First-principles data

PBEsol run on nickel monosilicide (NiSi) (Pnma, #62), random substitution of silicon by phosphorus, 3.1 per 100 lattice sites, or 6% of the Si sites finished: typical distance from P to the nearest P = 4.58 Å, typical distance from P to the nearest Si = 2.67 Å, typical distance from P to the nearest Ni = 2.21 Å, typical distance from Si to the nearest Si = 2.65 Å, typical distance from Si to the nearest Ni = 2.27 Å, typical distance from Ni to the nearest Ni = 2.64 Å
PBEsol run on molybdenum disilicide (MoSi2) (I4/mmm, #139), random substitution of silicon by phosphorus, 5.8 per 100 lattice sites, or 9% of the Si sites finished: typical distance from P to the nearest P = 3.04 Å, typical distance from P to the nearest Mo = 2.55 Å, typical distance from P to the nearest Si = 2.60 Å, typical distance from Mo to the nearest Mo = 3.17 Å, typical distance from Mo to the nearest Si = 2.59 Å, typical distance from Si to the nearest Si = 2.58 Å
PBEsol run on nickel disilicide (NiSi2) (Fm-3m, #225), random substitution of silicon by phosphorus, 2.9 per 100 lattice sites, or 4% of the Si sites finished: typical distance from P to the nearest P = 3.62 Å, typical distance from P to the nearest Ni = 2.32 Å, typical distance from P to the nearest Si = 2.70 Å, typical distance from Ni to the nearest Ni = 3.79 Å, typical distance from Ni to the nearest Si = 2.33 Å, typical distance from Si to the nearest Si = 2.68 Å
PBEsol run on ruthenium metal (Ru) (P63/mmc, #194), random substitution of ruthenium by phosphorus, 12.0 per 100 lattice sites finished: typical distance from P to the nearest P = 3.04 Å, typical distance from P to the nearest Ru = 2.38 Å, typical distance from Ru to the nearest Ru = 2.58 Å